Simulation summary

formula & symmetry & case & method & result \\
\hline
Au2HgSiSSe3 & Cm & - & r2SCAN+D3(BJ) & harmonic average of the effective mass of holes over crystal directions 0.493 m0 \\
Ta2Ni & I4/mmm & on the lattice of Ta2Pt & vdW-DF-C09 & density of states within about 0.2 eV of the Fermi energy 1.040 states/eV per atom; average Fermi velocity 3.656 10⁵ m/s \\
NaClF6 & R-3 & - & LDA & harmonic average of the effective mass of holes over crystal directions 1.759 m0 \\
HfZrSnSe6 & P3m1 & at 0.5 GPa & PBEsol & relative change in volume ΔV/V$_{0}$ -0.847 % \\